intermetallic CaLa$_2$Zn$_3$ (P4/mmm) was studied in r²SCAN+SOC, where its E$_f$ equals -0.30 eV per atom. ZnPb$_3$SeTe$_3$ (Amm2) was studied in LDA, where its E$_f$ equals -0.32 eV per atom.